compound, space group, case, method, remark, result
monoclinic zirconium(IV) oxide, -, "Mg–N complex (Mg_Zr–N_O), charge 0, spin 1/2, on the O site with 3 Zr at a mean 2.09 Å, about C1 symmetry, nucleus: Zr with 6 O at 2.11 to 2.22 Å and 1 N at 2.24 Å, 2.24 Å from the atom with the most spin", r2SCAN on HSE06 geometries, -, CQ(⁹¹Zr) -22.4 MHz; Voronoi spin population of the atom -0.009 electrons
ordered Hf₀.₅Zr₀.₅O₂, "Pc, No. 7", "Co replacing Hf, polar orthorhombic phase, Hf and Zr in alternate (001) planes, charge -2, spin 3/2, about C1 symmetry, nucleus: Zr with 7 O at 1.98 to 2.29 Å, 3.6 Å from the atom with the most spin", HSE, "not checked against measurements; the sign means little, as η is near 1", CQ(⁹¹Zr) -28.3 MHz; ηQ 0.91
m-hafnium(IV) oxide, -, "Lu–Zr complex (Lu_Hf–Zr_Hf), charge +1, spin 1, about C1 symmetry, nucleus: Zr with 7 O at 2.07 to 2.18 Å, part of the defect, 3.69 Å from the atom with the most spin", HSE, -, CQ(⁹¹Zr) -36.4 MHz; ηQ 0.48; Voronoi spin population of the atom -0.022 electrons; atomic s spin population ρs (PAW sphere) -0.003 electrons; Np↑ − Np↓ in the atom's PAW sphere -0.001 electrons; d-orbital spin population in the atom's PAW sphere -0.016 electrons
zirconium(IV) silicate (ZrSiO₄), "I4₁/amd, No. 141", "oxygen divacancy (V_O–V_O), charge +1, spin 1/2, about C2v symmetry, nucleus: Zr with 6 O at 2.11 to 2.23 Å, 2.95 Å from the atom with the most spin", PBEsol on HSE06 geometries, not checked against measurements, CQ(⁹¹Zr) -39.4 MHz